First-principles data

Calculations on Na₂ZnSe₂ (Ibam) with r2SCAN+rVV10 yield a net moment of 0.00 μB per atom.
Calculations on the KPd₅Sb₃ (041) surface (Cmcm) with r2SCAN yield a surface energy of 0.79 J/m².
Calculations on Ca₄Zr₄Ge₇O₂₄(CO₄) (P1) with r2SCAN yield a bulk modulus of 135 GPa.
Calculations on HfPt5Al (P4/mmm) with r2SCAN yield a density of 17.37 g/cm³, an energy above competing phases of 16 meV/atom, a cohesive energy of 6.51 eV/atom and a states at Fermi level of 0.29 per eV per atom.
With r2SCAN, we obtain for PuRuB2 (Pnma) a volume of 12.5 Å³ per atom.
With r2SCAN, we obtain for Heusler Ni₂CuSn an energy of formation of -0.10 eV per atom.
Calculations on Ca₂P₂Se₆ (P2₁/c) with r2SCAN yield a shear modulus of 18 GPa and a Young's modulus of 45 GPa.
With r2SCAN, we obtain for Bi₃InS₆ (R3m) a bulk modulus of 24 GPa.
With r2SCAN, we obtain for the Tc₃Fe₉Co (001) surface (P1) a surface energy of 2.73 J/m².
Calculations on Ba2La2Se5 (Cmcm) with the study of doping limits (r2SCAN+rVV10, against HSE06's band edges) yield a p-type doping limit above the valence-band top of 1.12 eV and a n-type doping limit below the conduction-band bottom of -0.649 eV.
Calculations on the La₂SnTe (001) surface (C2/c) with r2SCAN (remark: on (001), next to La and Sn) yield an energy of H2's fragments side by side in r2SCAN of 0.17 eV.
With r2SCAN, we obtain for the Zr₂TiSi₂ (211) surface (P4/mbm) an adsorption energy of F by r2SCAN of -2.90 eV.